- diamond cubic Si (space group Fd-3m), interstitial Ru, charge +1, spin 1/2, about D2d symmetry, nucleus: Si with 4 Si at 2.35 to 2.37 Å, 4.51 Å from the atom with the most spin, mean of 8 alike: HSE06 (remark: the isotropic part lacks core polarization) principal ²⁹Si hyperfine value (smallest in size) -4.18 MHz, principal ²⁹Si hyperfine value (middle in size) -4.52 MHz, principal ²⁹Si hyperfine value (largest in size) -5.28 MHz
- α-GeTe (space group R3m), Mn on Ge's site, in the growth that favours it most, with chemical potentials relative to the elements of -1.23 eV for Mn and 0 eV for Ge: r2SCAN+rVV10 with HSE06 band edges (remark: not checked against measurements) formation energy with Fermi level at valence band top (charge 0) 0.38 eV, formation energy with Fermi level in mid gap 0.38 eV
- gas-phase dissociation Hf(OMe)4(NHMe2) → Hf(OMe)4 + HNMe2: r2SCAN-D4//ωB97X-D3(BJ) (remark: not checked against measurements) bond dissociation energy at 0 K 0.76 eV
- the aqueous oxidation of the In-As bond of In(OH)2(H2O)-AsH2 (a cluster model of InAs) by Cl2, 3 further explicit waters, etchant at 1 mol/L, multistep oxidation: B3LYP-D4/C-PCM (remark: this method missed its lab check; the metal has fewer neighbors than in many solids, so may react far more easily than its film; the metal may hold too few waters; ωB97M-V's barriers on metals are below measured ones) Gibbs energy rise at 25 °C (between the two points that set ωB97M-V's barrier) 9.3 kJ/mol
- amorphous In-Ga-Zn oxide (In:Ga:Zn = 1:4:1), O atom (bonded to 4 Ga; 3.99 Å from the defect) at interstitial H (charge +1; as a hydroxyl; nearest metals Ga at 2.3 Å, Zn at 2.5 Å, Ga at 2.5 Å, Ga at 2.5 Å and Zn at 2.8 Å): HSE06 on r2SCAN geometries (remark: such values missed their lab check; a learned potential made the glass) quadrupole coupling C_Q of ¹⁷O -2.98 MHz
- vertical heterostructure of one WS2 monolayer on one polar α-In2Se3-type Al2Se3 monolayer, cells: 2×2 on √3×√3, twist: 30°, polar layer: strained to match, dipole toward WS2, fourfold side at the interface: r2SCAN+rVV10 (remark: not checked against measurements) valence band maximum relative to the vacuum above (at 0.29 of the way from Γ to K in the supercell's folded zone) -4.716 eV, share of the valence band maximum on layer 1 from the bottom 100 %, share of the valence band maximum on layer 2 from the bottom 0.00 %, conduction band minimum relative to the vacuum above (at K in the supercell's folded zone) -3.988 eV, share of the conduction band minimum on layer 1 from the bottom 0.00 %, share of the conduction band minimum on layer 2 from the bottom 100 %
- wurtzite AlN co-doped with Ca (8.33% of cation sites) and Si (8.33% of cation sites), (0001) layer biaxially strained by +2%, one Al40Ca4Si4N48 quasirandom cell, no configurational averaging: PBEsol (remark: not checked against measurements) static permittivity perpendicular to c (at fixed strain) 9.37, static permittivity along c (at fixed strain) 11.07
- stepped 4H-SiC(0001) surface with bilayer steps, H-terminated except at the reaction site, reaction SiCl2(g) → SiCl2* (addition to dangling bonds; one Si atom bonds to the bare site) at a bare C atom at a step's edge, H on an adjacent C, 2.62 nm² surface cell: RPBE//r2SCAN+rVV10 (remark: not checked against measurements) adsorption energy before reaction (negative if bound) 0.14 eV, reaction energy (from the separated reactants to the product) -0.72 eV
- cubic zinc-blende AlN with 8.33% of the cations substituted by B, σ = 0, single SQS configuration, Al44B4N48: HSE06 on r2SCAN+rVV10 geometries (remark: not checked against measurements) highest filled level relative to the wurtzite phase's (aligned at the anions) -0.84 eV, lowest empty level relative to the wurtzite phase's (aligned at the anions) -1.38 eV
- aminated monoclinic HfO2(001), with 3.8 bridging NH2 and 3.8 bridging OH per nm², etch step *Hf + *OH + HF(g) + H2O(g) → *Hf-F + H2O(g) + H2O(g) (HF turning OH into H2O, with H2O as the proton's relay), 1.06 nm² cell: r2SCAN+rVV10 (remark: the surface is metastable, as it has a lower form) Hf-F distance at the transition state (a bond that the reaction forms) 2.20 Å, O-H distance at the transition state (a bond that the reaction forms, shorter of two) 1.13 Å, O-H distance at the transition state (a bond that the reaction forms, longer of two) 1.32 Å, F-H distance at the transition state (a bond that the reaction breaks) 1.23 Å, O-H distance at the transition state (a bond that the reaction breaks) 1.13 Å, O-Hf distance at the transition state (a bond that the reaction breaks, shorter of two) 2.22 Å
- gas-phase reaction W(NMe2)5 → WH(NMe2)4 + MeN=CH2: transition-state theory on PBE0-D3(BJ) (remark: not checked against measurements) log10 of the high-pressure rate constant in s⁻¹ (200 °C) -1.8, log10 of the high-pressure rate constant in s⁻¹ (300 °C) 0.9, log10 of the high-pressure rate constant in s⁻¹ (400 °C) 2.8
- bare Ru(0001), band of the torsion of CH3 bonded to Ru and Si (2 modes per cell) at the reacting site before the step Cl* + SiMe3* → SiMe3Cl (earlier: SiMe3Cl dissociates at its bond to Cl), 1.0 nm² cell: r2SCAN+rVV10 (remark: not checked against measurements) infrared intensity (per cell, field normal to the surface) 7.2 km/mol
- the gas-phase dissociation BCl(OH)2 → B(OH)2 + Cl: CCSD(T)//ωB97X-D3(BJ) (remark: not checked against measurements) bond dissociation energy at 0 K 5.19 eV
- dissociative electron attachment to gas-phase PtF yielding F⁻ and Pt: ωB97M-V//ωB97X-D3(BJ) (remark: not checked against measurements; a ground state's spin is unsure) thermochemical threshold energy at 0 K 0.27 eV
- gaseous PdO⁻, doublet, anion of: palladium monoxide: ωB97X-D3(BJ) zero-point energy 0.035 eV, harmonic wavenumber 563 cm-1
- layer-doped antipolar Pbca HfO2 (75% Zr on a cation basis, filling in turn neighboring cation planes whose normal is the polar phase's b axis), no external stress, supercell composition Zr24Hf8O64: LDA shortest edge of the pseudocubic cell 4.977 Å, middle edge of the pseudocubic cell 5.023 Å, longest edge of the pseudocubic cell 5.202 Å
- non-crystalline Si3N4 with 4.3 surface NH2 and 4.3 surface NH per square nanometer, reaction Mo(CO)6 → Mo(CO)5* + CO at a full inhibitor layer of hexafluoroacetylacetone (enol) (bound by Hhfac + NH2* → C5HO2F6* + NH3; 1.7 per nm²), less one molecule per cell,, 1.16 nm² supercell: rev-vdW-DF2//r2SCAN+rVV10 (remark: not checked against measurements; its edge-sharing tetrahedra may be unusually reactive; one patch of a glass that a learned potential made; the slab has a lower form) transition-state energy (relative to the separated reactants) 1.08 eV, activation barrier (from the adsorbed state) 1.64 eV, shift of the transition-state energy by the inhibitor (inhibited less uninhibited surface, each at its best site) 0.41 eV, reaction energy (from the separated reactants to the adsorbed products) 0.40 eV, reaction energy (from the separated reactants to the separated products) 0.54 eV
- cubic wolfram (space group Im-3m), molybdenum on a tungsten site at a coherent twin boundary (CTB) on (112): r2SCAN (remark: not checked against measurements) segregation energy (on the site nearest the fault plane, negative if bound) -0.006 eV, segregation energy (on the lowest site near the fault, negative if bound) -0.049 eV
- an O vacancy near the interface of amorphous Al2O3 on β-Ga2O3(-201), 1.1 Å into the β-Ga2O3 from interface 1, total charge +2, reaction: H in the O vacancy + H on a nearby anion → the vacancy + H2: r2SCAN (remark: one path at one site in one model; the reactants have a lower arrangement; only H's modes are counted, with one too many at the saddle; not checked against measurements) zero-point correction to the forward barrier (with hydrogen) -0.116 eV, zero-point correction to the forward barrier (with deuterium) -0.082 eV, zero-point correction to the reverse barrier (with hydrogen) -0.026 eV, zero-point correction to the reverse barrier (with deuterium) -0.019 eV, zero-point correction to the reaction energy (with hydrogen) -0.089 eV, zero-point correction to the reaction energy (with deuterium) -0.063 eV
- gas-phase dissociation GeMe2F → GeMe2 + F: r2SCAN-D4//ωB97X-D3(BJ) (remark: not checked against measurements; a structure keeps a stray imaginary mode) bond dissociation energy at 0 K 4.55 eV
- alpha-quartz silicon(IV) oxide (space group P3_221), oxygen monovacancy, net charge 0 e: r2SCAN (remark: the vacancy's electrons may be shared out unevenly) Bader charge of Si (one atom 1.2 Å from the defect's centre) 2.46 e, Bader charge of Si (one atom 1.4 Å from the defect's centre) 2.43 e, Bader charge of O (one atom 2.1 Å from the defect's centre) -1.63 e, Bader charge of O (mean over 3 atoms 2.4 Å from the defect's centre) -1.62 e, Bader charge of O (one atom 2.5 Å from the defect's centre) -1.61 e, Bader charge of O (one atom 2.6 Å from the defect's centre) -1.62 e
- In(CH3)3* on clean InP(110), associative (non-dissociative) adsorption at 0.68 nm⁻²: r2SCAN+rVV10 (remark: this method missed its lab check; partly dissociated, with a bond stretched by over 18%; at best metastable, as a reacted form is lower in r2SCAN+rVV10) adsorption energy (negative if bound) -1.51 eV
- gas-phase reaction ZrMe4 + H2S → ZrMe3(SH) + CH4: ωB97M(2)//PBE0-D3(BJ) (remark: not checked against measurements) reaction enthalpy at 298 K -146.5 kJ/mol
- gaseous Co(MeCp)2, name: bis(methylcyclopentadienyl)cobalt: ωB97M-V without VV10//ωB97X-D3(BJ) dipole moment 0.48 D